First-principles data

crystal & space group & system & functional & calculated bandgap energy [eV] \\
\hline
Au4In3Sb & Pmm2 & - & r²SCAN & 0.00 \\
LaSc₅Zn₄ & - & slab model of the (101) surface, film thickness ~10 Å, plane indexed on the ordered lattice, Zr replacing the outermost Sc atoms & HISS & 0.00 \\
PdAu₂Al₆(001) surface & Immm & slab thickness = 12.6 Å & HSE & 0.00 \\
LaZrNi2Ge2 & P-3m1 & (11-20) surface, 4.2 Å film & vdW-DF-C09 & 0.00 \\
Ag₂CrO₂ & P3̄m1 & - & HSE & 0.00 \\
Sc3Ir2Cu & P4/mmm & (110) surface, 4.4 Å film & HSE & 0.00 \\
Ba₃Cu₂O₆(101) surface & I4/mmm & slab thickness = 7.7 Å & GGA-PBEsol & 0.00 \\
CoPt5Cu4 & P4/mmm & - & GGA-PBEsol & 0.00 \\
Hf₃Zn₂In & - & slab model of the (101) surface, film thickness ca. 12 Å, Miller indices {301} referred to the underlying tetragonal lattice & AM05 & 0.00 \\
Ba₂SrCa(110) surface & F4̄3m & slab thickness = 16.6 Å & HSE & 0.00 \\
CaP₄(010) surface & P2₁/c & slab thickness = 12.9 Å & GGA-PBEsol & 0.68 \\
MgRh₂(101̄0) surface & P6₃/mmc & slab thickness = 13.2 Å & GGA-PBEsol & 0.00 \\
Nb₃TiC₂Ge₂(112̄0) surface & P3m1 & slab thickness = 7.9 Å & HSE & 0.00 \\
Zr2Pt3Si4 & Cmce & (110) surface, 10.1 Å film & r2SCAN+SOC & 0.00 \\
Al₂PSb(112̄0) surface & R3m & slab thickness = 8.2 Å & HSEsol & 1.41 \\
ZrTi₄Mn(110) surface & C2/m & slab thickness = 7.8 Å & optPBE-vdW & 0.00 \\
Ba4PbAt4 & C2/m & - & N12-SX & 0.76 \\
Sc4Mo4B5C & P1 & - & GGA-PBEsol & 0.00 \\
Sc₂AlN₃ & - & slab model of the (100) surface, ≈11-Å-thick layer, film plane {211} in the underlying cubic frame, outermost Sc exchanged for Y & HSE12+SOC & 0.00 \\
CoNi₃(100) surface & Imm2 & slab thickness = 4.9 Å & LDA & 0.00 \\
NbCu₂Zn₃(110) surface & P4/mmm & slab thickness = 8.0 Å & HSE & 0.00 \\
SrCdAsI & R-3m & - & HSE12 & 1.68 \\
Y2HfP3 & I4/mmm & (110) surface, 13.6 Å film & GGA-PBEsol & 0.00 \\
FeCo₆Ga₅ & Cmmm & - & GGA-PBEsol & 0.00 \\
Pb₂SeO₄F₂ & C2/c & - & HISS & 5.59 \\
Fr₂PdH₆ & Fm3̄m & - & HSE & 4.41 \\
Zr₃Mn₂Zn(110) surface & P4/mmm & slab thickness = 4.5 Å & WC & 0.00 \\
YTe₂(100) surface & P4/nmm & slab thickness = 11.0 Å & GGA-PBEsol & 0.00 \\
Fr2SnI4 & I4/mmm & (100) surface, 9.2 Å film & HISS & 1.95 \\
Co₅Si(110) surface & P4/mmm & slab thickness = 7.3 Å & r²SCAN & 0.00 \\
Ag₃Al₇(110) surface & C2/m & slab thickness = 8.7 Å & HSE & 0.00 \\
MoCo₃(100) surface & Pmmn & slab thickness = 4.0 Å & GGA-PBEsol & 0.00 \\